Computed values

Calculations on one NH3 molecule in densified amorphous SiO₂ network (at the bottleneck of one simulation cell, within a ring of 10 Si and 10 O, centered 1.52 Å from the nearest atom of the unperturbed glass, shortest contact H···O 1.79 Å) with transition-state theory on r²SCAN+rVV10 (remark: not checked against measurements; the glass is a bond-switching model; one of the path's saddles is unconfirmed, so the barrier may be too low; a lower path may be missing; uncertain by an order of magnitude or more; a real film may be far more permeable) yield a log10 of that cell's dilute-gas permeability in mol/(m s Pa) at 200 °C of -27.7, a log10 of that cell's dilute-gas permeability in mol/(m s Pa) at 400 °C of -24.3 and a log10 of that cell's dilute-gas permeability in mol/(m s Pa) at 900 °C of -20.7.

With r2SCAN, we obtain for the recoil ejection of Cl from the surface of Cl/Mo(110) at a coverage of 3.6 atoms/nm² (0.84 nm² slab at 0 K, outermost Cl launched along the outward normal, 3 bonds to substrate Mo) a mean length of its Cl-Mo bonds to the surface (before the kick) of 2.57 Å, an atoms-in-molecules (AIM) charge on the kicked Cl before the impulse of -0.62 e and an average net atomic charge (Bader) per Mo atom bonded to it before the recoil is applied of 0.13 e.

With HISS, we obtain for an O vacancy with added F near the interface of amorphous Al2O3 on amorphous In3GaZn2O8 (2.6 Å into the amorphous In3GaZn2O8 from interface 1) (remark: one site in one model; the defect moves or rebonds away from this site; a lower structure may be missing; not checked against measurements) a binding energy of F relative to a free F atom (positive if bound), Fermi level at the VBM of amorphous In₃GaZn₂O₈ of 2.56 eV and an E_bind of F (isolated-atom reference, positive = stable against loss of the atom), E_F at mid-gap of amorphous In₃GaZn₂O₈ of 4.15 eV.

With ωB97M-V//ωB97X-D3(BJ), we obtain for gas-phase bond cleavage in GaBr₃⁻ yielding GaBr₂ + Br⁻ (remark: not checked against measurements) a reaction energy for dissociation at 0 K of 2.20 eV.

Calculations on fluorine interstitial in melt-quenched amorphous InGaZnO₄ (270 K/ps) (fluoride site in the -1 state, cation–F distances 2.09 Å (In), 2.14 Å (Zn), 2.35 Å (In), E_F at the CB edge, vs. ½F₂) with r2SCAN (remark: a learned potential made the glass; not checked against measurements; one site in one model) yield a formation energy in charge state -1 of -2.97 eV.

With r²SCAN-D4//ωB97X-D3(BJ), we obtain for gaseous TaH2F (name: fluorodihydridotantalum) (remark: not checked against measurements) a vertical ionisation energy (VIE) of 8.24 eV, an adiabatic ionisation potential (AIP) of 7.90 eV and a VEA of 0.62 eV.

With harmonic transition-state theory on r²SCAN+rVV10//rev-vdW-DF2, we obtain for the elementary step CH₂C(N)CHO* + * → CH₂C(N)CO* + H* on Cu(111) (remark: the same calculation in rev-vdW-DF2 missed its lab check on barriers) a 200 °C forward rate constant, log10(k/s⁻¹) of 3.1, a 300 °C forward rate constant, log10(k/s⁻¹) of 4.9, a 400 °C forward rate constant, log10(k/s⁻¹) of 6.1 and a log₁₀(k_−1/s⁻¹), reverse step, per site with θ = 1 for each reacting adsorbate, T = 300 °C of 10.8.

Calculations on the reaction O-H* + Mo(NMe2)4 → O-Mo(NMe2)3* + HNMe2 (Mo(NMe2)4 = tetrakis(dimethylamido)molybdenum) on hydroxylated monoclinic ZrO2(-111), with 4.5 bridging OH per nm² (1.33 nm² cell) with optB88-vdW//r²SCAN+rVV10 (remark: not checked against measurements; its electronic state is in doubt; the gaseous product is hardly bound there) yield a final-state energy with products adsorbed, relative to reactants at infinite separation of -0.97 eV.

With r²SCAN+rVV10, we obtain for the reaction SiH2I2 → SiH2I* + I* at a full inhibitor layer of aniline (bound by aniline → C6H6N* + ½ H2; 4.5 per nm²) on clean TiN(100) surface (A = 1.78 nm² per cell) (remark: not checked against measurements) a final-state energy with products adsorbed, relative to reactants at infinite separation of 0.42 eV.

With RPBE ΔSCF on r²SCAN+rVV10 geometries, we obtain for a surface Si atom (bonded to 4 Ni and Si, and to Cl of the adsorbate; 0.1 Å above the adsorbate-free surface's top heavy atom; one of 3 alike) beside reacted MoCl5 (split into Cl4Mo (on Ni and Si) and Cl (on Si)) on clean NiSi(010) slab (Miller indices referred to the Pnma cell with b shortest) (surface coverage 0.89 nm⁻²) (remark: its lab check passed, but had no case like this; the thin slab distorts; the surface is metastable, as it has a lower form; other products may be lower) a Si 2p3/2 core-level binding energy relative to E_F (calibrated against one experimental peak) of 99.86 eV and a ΔBE(Si 2p3/2) vs. the substrate peak of 0.18 eV.

Calculations on the gas-phase dissociative electron attachment e⁻ + BMe(OiPr) → B(OiPr) + CH3⁻ with CCSD(T)//ωB97X-D3(BJ) (remark: not checked against measurements) yield a thermochemical threshold at 0 K of 2.23 eV.

With r²SCAN on r²SCAN+rVV10 geometries, we obtain for the reaction Hf-N + NH3 → Hf-NH2 + H-N of one molecule with one Hf-N bond in amorphous phase of Hf₂Si₂O₅N₂ (for a representative 2 Å Hf–N bond, attacked Hf coordinated by 5 O and 1 N, leaving N by 2 Si and 1 Hf at 100° and 139° to the bond) (remark: barely checked against measurements; a learned potential made the glass; other bonds change too; probably about 0.2 eV too low, to judge by coupled cluster on molecules; the search is unsure in glasses with a metal; includes the molecule's move from another atom, where it may react more easily; the attacked bond doesn't fully break; a higher saddle may lie on the way) an E_a (from the molecule's lowest state next to the bond) of 1.41 eV.